Computed values

At the r2SCAN meta-GGA level, Ni7Ir3Si4 (C2/m, no. 12) shows an electrons per atom (filled shells, Ni 3d) of 8.9, a band centre from the Fermi level (filled shells, Ni 3d) of -2.27 eV, an electrons per atom (filled shells, Ir 5d) of 8.1, a band centre from the Fermi level (filled shells, Ir 5d) of -3.51 eV, an electrons per atom (filled shells, Si 3p) of 3.0 and a band centre from the Fermi level (filled shells, Si 3p) of -5.21 eV.

At the r2SCAN meta-GGA level, MnRu3Al2 (Cmmm, no. 65) shows a mean interband ε2 from 800 to 2500 nm of 41.

According to r2SCAN+U, AgZnCrF6 (P-31c, no. 163) has a site moments (Cr) of 2.42 μB.

At the r2SCAN+rVV10 level, Na2Tl3I3Br2 (I4/mmm, no. 139) shows an electron mass (in the ab plane) of 0.29 m_e.

At the r2SCAN meta-GGA level, Y4NiBi (P21/m) shows a magnetisation of 0.050 T and a spin polarisation at Fermi level of 15 %.

At the r2SCAN meta-GGA level, Nb12NiAl3 (Pmmm, no. 47) shows a magnetic moment of 0.0 μB per atom.

At the r2SCAN meta-GGA level, Ag14GaSn (Amm2) shows a mean Bader charge (Ag) of -0.03 e, a mean Bader charge (Ga) of 0.17 e and a mean Bader charge (Sn) of 0.27 e.

According to r2SCAN meta-GGA, Cr2SeS2 (Immm, no. 71) has a gap slope with pressure of 9.9 meV/GPa, a calculated gap slope with log volume of -0.79 eV, a calculated least direct gap slope with log volume of -1.24 eV, a log moment slope with log volume of 0.43 and a hydrostatic bulk modulus of 79.5 GPa.

According to r2SCAN+U, Ba3CeU2O9 (P3m1, no. 156) has a formation energy of -3.5 eV per atom.

According to r2SCAN+rVV10, La4BiSb2 (I-42d, no. 122) has a magnetisation of 0.074 T and a spin polarisation at Fermi level of -15 %.

At the HSE06 hybrid DFT level, KNaCuCl3 (Cmcm, no. 63) shows a calculated band gap of 4.1 eV.

At the HSE06 hybrid DFT level, Tl2TmNpSe4 (P2/m, no. 10) (remark: 4f levels left out) shows a calculated least direct gap of 1.77 eV.

At the r2SCAN meta-GGA level, YIr2Al4 (Pnma, no. 62) shows a formation energy of -0.9 eV per atom.

According to r2SCAN shifted to the HSE06 gap, Zn3Ti2O7 (Cmc2_1, no. 36) has a refractive index at 589 nm (along a) of 2.32, a refractive index at 589 nm (along b) of 2.33 and a refractive index at 589 nm (along c) of 2.34.

At the r2SCAN meta-GGA level, NaW2O5(AsO4) (P2_12_12_1, no. 19) shows an electrons per atom (filled shells, W 5d) of 3.0, a band centre from the valence band top (filled shells, W 5d) of -4.17 eV, an electrons per atom (filled shells, As 4s) of 0.5, a band centre from the valence band top (filled shells, As 4s) of -8.77 eV, an electrons per atom (filled shells, As 4p) of 1.1 and a band centre from the valence band top (filled shells, As 4p) of -4.79 eV.

At the r2SCAN meta-GGA level, Rb5Np2O8(O2)2 (C2/m, no. 12) shows a volume of 20 Å³ per atom.

According to r2SCAN meta-GGA, C14 HfFe2 (P63/mmc) has an interband ε2 (3 eV) of 17 and an interband ε2 (5 eV) of 7.5.

According to r2SCAN+rVV10, (C4H8O2S2)(C4H6O4) (P-1, no. 2) has an electrons per atom (filled shells, S 3p) of 2.8 and a band centre from the valence band top (filled shells, S 3p) of -4.26 eV.

At the r2SCAN meta-GGA level, YZrRu2 (P4/mmm, no. 123) shows an interband ε2 (0.5 eV) of 18, an interband ε2 (0.75 eV) of 15, an interband ε2 (1 eV) of 7.0, an interband ε2 (1.25 eV) of 15, an interband ε2 (1.5 eV) of 25 and an interband ε2 (2 eV) of 18.

At the r2SCAN meta-GGA level, KScS4 (P4/nbm, no. 125) shows a quadrupole coupling size (Sc) of 6.39 MHz, a highest NQR line (Sc) of 1.37 MHz, a field gradient Vzz (S) of 24.8 ×10²¹ V/m², a field gradient's asymmetry (S) of 0.12, a quadrupole coupling size (S) of 41.6 MHz and a highest NQR line (S) of 20.9 MHz.

According to r2SCAN+rVV10 shifted to the HSE06 gap, C6H6O6U (Pnnm) has a refractive index at 589 nm (along a) of 1.81, a refractive index at 589 nm (along b) of 1.86 and a refractive index at 589 nm (along c) of 1.67.

According to r2SCAN+rVV10, C4H11NO2 (P2_1/c, no. 14) has an electron density of states mass of 1.2 m_e, an effective density of conduction states at 300 K of 3.2e+19 per cm³, a distance to the next conduction band of 0.37 eV, a hole mass of 1.9 m_e, a hole density of states mass of 1.8 m_e and an effective density of valence states at 300 K of 6.2e+19 per cm³.

At the r2SCAN+U level, Ba2YCu2InO7 (P4/mmm) shows a volume of 14 Å³ per atom.

According to r2SCAN meta-GGA, Y5PtSe4 (I4/mmm, no. 139) has an electrons per atom (filled shells, Y 4d) of 2.1, an electrons per atom (filled shells, Pt 5d) of 9.0, a band centre from the Fermi level (filled shells, Pt 5d) of -3.49 eV, an electrons per atom (filled shells, Se 4p) of 4.6 and a band centre from the Fermi level (filled shells, Se 4p) of -4.98 eV.